Calculations on AlFeO5P [P21/c] with r²SCAN+U yield a Fe root mean square displacement (1D RMSD) at 298 K of 0.084 Å, an Al root mean square displacement (1D RMSD) at 298 K of 0.073 Å, a P root mean square displacement (1D RMSD) at 298 K of 0.071 Å and an O root mean square displacement (1D RMSD) at 298 K of 0.094 Å.